Calculated properties

When Ta in solid solution in tungsten semicarbide (W$_2$C) (space group P$\bar{3}$1m) (chemical potentials bounded by the elemental phases or spontaneous vacancy formation, competing compounds not considered) is calculated with PBEsol on r2SCAN geometries (remark: not checked against measurements), the Q$_{int}$ (equilibrium, W-rich, from the most stable site) is 8.30 eV and the Q$_{int}$ (equilibrium, C-rich, from the most stable site) is 8.40 eV.

When rutile TiO$_2$ with 1 Ti replaced by Pb and 2 by Ta in a supercell of 16 formula units (configuration: lowest energy found, geometry: stress-free, space group: P1, axes: ideal rutile with a ≤ b, single domain, 0 K, fixed strain) is calculated with PBEsol (remark: the same calculation in r2SCAN+rVV10 missed its lab check; the rutile cell can't hold a distortion that may lower it; seems to include a switch that may be irreversible; the cell is polar, so this may be a frozen ferroelectric's response; the gap is narrow, which makes responses unsure; undoped rutile TiO2 comes out much too soft), the large-signal permittivity along c over ±1 MV/cm is 333, the ΔP$_c$ at 1 MV/cm (E ∥ c, stiffer sense) is 21.28 μC/cm2, the volumetric energy density stored at a c-axis bias of 1 MV/cm of the stiffer polarity is 9.25 J/cm³, the dielectric polarization induced by a c-axis bias of 1 MV/cm of the softer polarity is 37.45 μC/cm2 and the stored energy density at 1 MV/cm along c (softer field polarity) is 12.45 J/cm³.

When the Mn–vacancy complex (Mn$_{\mathrm{Ga}}$–V$_{\mathrm{Ga}}$) in wurtzite gallium(III) nitride (space group P6$_3$mc) (charge -3, spin 2, about Cs symmetry, nucleus: Ga with 4 N at 1.93 to 1.96 Å, 3.27 Å from the atom with the most spin, mean of 2 alike) is calculated with r2SCAN on HSE06 geometries (remark: may be spin-contaminated; the isotropic part lacks core polarization; in a test radical the isotropic part was over 25% off the all-electron value), the gallium-69 contact hyperfine constant is 12.1 MHz and the anisotropic part (A∥ − a$_{iso}$)/2 of the ⁶⁹Ga hyperfine interaction is 0.66 MHz.

When an O vacancy with added S near the interface of amorphous HfO2 on amorphous InGa3Zn2O8 (0.2 Å into the amorphous HfO2 from interface 1) is calculated with HSE06 (remark: one site in one model; includes a wider rearrangement of the stack; a lower structure may be missing; the passivant doesn't stay bonded at the defect; an unsure charge correction; not checked against measurements), the S binding energy with E$_F$ at the valence band edge of a-InGa$_3$Zn$_2$O$_8$ (free-atom reference, positive = bound) is 12.73 eV and the binding energy of S relative to a free S atom (positive if bound), Fermi level at midgap of amorphous InGa$_3$Zn$_2$O$_8$ is 7.01 eV.

We ran r2SCAN on Sb substituting for Si at the coincidence interface of Si-terminated CoSi2(111) with bcc Ta(110) (one solute atom per 1.22 nm², matched at 5:8 surface cells, rotated by 24.7°, Ta strained by 0.5% and -1.5%) (remark: not checked against measurements; an idealized interface, with no sites tried inside the Ta; the conductor would break within itself first) and found that its ΔE$_{FS}$ of a substitutional solute, bulk CoSi$_2$ site to CoSi$_2$ fracture surface (negative if bound) is -2.42 eV.

When an O atom (bonded to 2 Si at 1.59 to 1.71 Å with an angle of 144°; 3.0 Å from the defect's centre; 1.6 Å into the amorphous SiO2 from the interface) at a regular Si-Si bond with added N (charge -1; 1.0 Å into the Si from the interface) in a stack of SiO$_2$/Si(001) structure after nitridation is calculated with PBEsol ΔSCF on HSE06 geometries (remark: atoms' shifts narrowly missed their lab check; one small model of the interface), the E$_B$(O 1s, with defect) − E$_B$(O 1s, same atom without defect) is -1.49 eV, the O 1s binding-energy shift excluding final-state screening, vs. the same atom with no defect is -1.43 eV and the final-state (screening) contribution to the O 1s binding energy shift relative to the same atom in the defect-free structure is -0.06 eV.

We ran binary-encounter-Bethe (BEB) theory on G0W0 levels//ωB97X-D3(BJ) on gaseous PH3 (name: phosphine) (remark: this method missed its lab check) and found that its σ$_{max}$ (total electron-impact ionization) is 5.08 Å².

When Zr replacing one Ni atom in the topmost atomic layer of the Ni-terminated (100) surface of δ-Ni$_2$Si (b < a < c setting) is calculated with r2SCAN+rVV10 on rescaled rev-vdW-DF2 geometries (remark: the same calculation in rev-vdW-DF2 missed its lab check on pure metals; the clean slab may be magnetic), the formation energy of substitutional Zr on the Ni site, referenced to solid Zr and ferromagnetic solid Ni is -0.29 eV.